First-principles data

Within r2SCAN+rVV10, a surface N atom (bonded to 2 Si, and to Si of the adsorbate; 1.0 Å below the adsorbate-free surface's top heavy atom) beside the adsorbed product of the step N-H* + SiMe3(NMe2) → N-SiMe3* + HNMe2 on amorphous Si3N4 with 4.3 NH2 and 4.3 NH per nm² (coverage 0.86 per nm²) (remark: one small patch, and a learned potential made the glass; the surface is metastable, as it has a lower form; the product may have lower forms) is found to have a smallest bonded N–Si distance of 1.74 Å, a longest N–Si bond length of 1.76 Å and a N(surface)-Si(adsorbate) bond distance of 1.72 Å.